Calculated properties

crystal; case; method; cell parameter a [Å]; lattice constant b [Å]; average nearest-neighbour interatomic distance [Å]; vertical height h between the lowest and highest atoms [Å]
In2Bi2As3Br3; ultrathin sheet; rVV10; 4.178; 7.006; 2.765; 7.617